Simulation summary

According to GW (G0W0@r2SCAN), monoclinic lanthanum phosphate has a computed band-gap energy of 8.69 eV. In experiments on it, the band gap is 8.7 eV.
According to HSE06 with spin–orbit coupling, AlInSrTe₄ (space group P4/nbm) has a relaxation-time-normalized electrical conductivity of the undoped crystal parallel to the a axis at 600 K of 1.9e-05 ×10¹⁸ per Ω m s and an intrinsic c-axis conductivity normalised by the relaxation time τ at 600 K of 4.3e-05 ×10¹⁸ per Ω m s.
According to DFT (r2SCAN), the 193Ir Mössbauer spectrum of Y3IrSn (space group Cmcm) has an Ir Mössbauer ΔEQ of 1.97 mm/s, a principal EFG component Vzz at the Ir site of 12.1 ×10²¹ V/m² and an EFG asymmetry (Ir) of 0.55.
According to r2SCAN+rVV10, SrRuO₃ (010) [Pnma]/CrB (010) [Cmcm] has a W_sep of 5.71 J m-2.
At the r2SCAN with spin–orbit coupling level, saltonseaite (MnNaK₃Cl₆) (space group R3̄c) shows a μ_orb of Mn (spins ∥ c) of 0.005 Bohr magnetons and a local orbital moment on Mn for spin quantisation along the a axis of 0.005 Bohr magnetons.
According to HSE06 with spin–orbit coupling, SnBa₃P₃ (space group P2₁/c) has a thermopower S (undoped, best-conducting direction, 600 K) of 510 μV/K, a Seebeck coefficient α without doping (second most conductive axis, T = 600 K) of 539 μV/K and an undoped Seebeck coefficient along the third-best conducting direction at 600 K of -469 μV/K.
At the r2SCAN+rVV10 level, P63/mmc CuS(0001) on R-3c AlF3(10-11) shows a smallest cross-interface atomic separation of 2.62 angstrom and an interface dipole potential of -0.08 eV.
At the r2SCAN+U level, CoEuF₆ (space group P1̄) shows an energy above hull (E_hull) of 67 meV per atom and a theoretical density of 4.53 g/cm³.
According to DFT (r2SCAN), Pt₂ScLa₂ (space group P4/mbm) has a principal EFG component Vzz at the Pt site of 16.2 ×10²¹ V/m² and an EFG asymmetry (Pt) of 0.93.
At the r2SCAN with spin–orbit coupling level, Ir₂CoSc₃ (space group Cmmm) shows a local orbital moment on Co for spin quantisation along the a axis of 0.039 Bohr magnetons and a Co orbital moment for magnetization along the b axis of 0.040 Bohr magnetons.
According to HSE06 with spin–orbit coupling, SrLaAgTe2S (space group Cmcm) has a Seebeck coefficient S of the undoped material at 600 K of -7 μV/K.
At the r2SCAN+rVV10 level, In₃IrF (space group Cmmm) shows a principal EFG component Vzz at the Ir site of 8.42 ×10²¹ V/m², an EFG asymmetry (Ir) of 0.68, a magnitude of the Ir quadrupole coupling constant of 166 MHz and a highest-frequency Ir NQR line of 89.3 MHz.